Calculations on monoclinic Y<sub>2</sub>SiO<sub>5</sub>(20-1) covered by cubic CdF<sub>2</sub>(110) with r²SCAN+rVV10 with HSE06 band edges yield a valence-band offset (CdF<sub>2</sub> minus Y<sub>2</sub>SiO<sub>5</sub>) of -2.41 eV and a conduction-band offset (CdF<sub>2</sub> minus Y<sub>2</sub>SiO<sub>5</sub>) of -3.74 eV. Calculations on Ti3Tl on amorphous HfO2 with r²SCAN with HSE06 band edges (remark: a learned potential made the glass; doubtful) yield a φ<sub>Bp</sub> of 4.19 eV. Calculations on I4/mmm Na2HgO2(001) on P63/mmc MoSe2(0001) with r²SCAN+rVV10 yield a work of separation per unit area of 0.313 J/m^2, a minimum interfacial distance of 3.04 Å and an interfacial dipole energy of -0.638 eV. With r²SCAN+rVV10, we obtain for a cubic ZrN(100)/cubic C(100) stack (remark: this method failed a lab check: work of separation) a work of separation per unit area of 3.17 J/m^2. Calculations on trigonal SrSb<sub>2</sub>O<sub>6</sub>(10-11) covered by tetragonal RbAgO(101) with r²SCAN+rVV10 with HSE06 band edges yield a valence-band offset (RbAgO minus SrSb<sub>2</sub>O<sub>6</sub>) of 2.96 eV and a conduction-band offset (RbAgO minus SrSb<sub>2</sub>O<sub>6</sub>) of 0.989 eV. Calculations on Fm-3m HfN(100) on F-43m AlAs(110) with r²SCAN+rVV10 with HSE06 band edges (remark: this method failed a lab check: a barrier's change between two metals on one substrate) yield a φ<sub>Bn</sub> of 1.22 eV and a φ<sub>Bp</sub> of 0.765 eV. With r²SCAN+rVV10 with HSE06 band edges, we obtain for a CsCl-type PrCd(111) contact to cubic SiC<sub>2</sub>N<sub>4</sub>(111) (remark: this method failed a lab check: a barrier's change between two metals on one substrate; 4f levels left out) a φ<sub>Bn</sub> of 1.53 eV and a φ<sub>Bp</sub> of 4.03 eV. Calculations on a fcc Ag(111)/brownmillerite-type Ca<sub>2</sub>Al<sub>2</sub>O<sub>5</sub>(010) stack with r²SCAN+rVV10 (remark: this method failed a lab check: work of separation) yield a work of separation per unit area of 0.956 J/m^2. With r²SCAN+rVV10 with HSE06 band edges, we obtain for Fm-3m ZrN(100) on C2/c LuNbO4(010) (remark: this method failed a lab check: a barrier's change between two metals on one substrate) a φ<sub>Bn</sub> of 0.636 eV and a φ<sub>Bp</sub> of 4.57 eV. With r²SCAN+rVV10, we obtain for P42/mnm IrO2(101) on Fd-3m LuIr2(111) a work of separation per unit area of 4.93 J/m^2, a minimum interfacial distance of 2.04 Å and a Φ(IrO<sub>2</sub>) − Φ(LuIr<sub>2</sub>) of 1.31 eV. Calculations on Ruddlesden-Popper Ba<sub>2</sub>ZrO<sub>4</sub> (I4/mmm) with DFT-r2SCAN yield a bulk elastic modulus of 116 GPa. Calculations on Ta on Cd2SeTe(110) with DFT-r2SCAN yield a specific interface energy γ<sub>i</sub> of 0.674 J/m^2. With r²SCAN+rVV10, we obtain for Pnma YScO3(100) on Immm Na2PtO2(001) a work of separation per unit area of 0.950 J/m^2, a minimum interfacial distance of 2.19 Å and an interfacial dipole energy of 1.78 eV. Calculations on the ZnSe/Zn<sub>0.3125</sub>Cd<sub>0.1875</sub>Mg<sub>0.5</sub>Se heterojunction (substrate: CdS(001)) with HSE06 with spin–orbit coupling yield a conduction-band offset (Zn<sub>0.3125</sub>Cd<sub>0.1875</sub>Mg<sub>0.5</sub>Se minus ZnSe) of 0.0765 eV, a valence-band offset (ZnSe minus Zn<sub>0.3125</sub>Cd<sub>0.1875</sub>Mg<sub>0.5</sub>Se) of 0.499 eV, a theoretical bandgap of ZnSe of 2.05 eV and a theoretical bandgap of Zn<sub>0.3125</sub>Cd<sub>0.1875</sub>Mg<sub>0.5</sub>Se of 2.63 eV. Calculations on a tetragonal TiAl(110) contact to rhombohedral TlErS<sub>2</sub>(0001) with r²SCAN+rVV10 with HSE06 band edges (remark: this method failed a lab check: a barrier's change between two metals on one substrate; 4f levels left out) yield a φ<sub>Bn</sub> of 1.15 eV and a φ<sub>Bp</sub> of 0.662 eV. Calculations on a bcc Ta(110)/hexagonal BeO(11-20) stack with r²SCAN+rVV10 (remark: this method failed a lab check: work of separation) yield a work of separation per unit area of 1.34 J/m^2.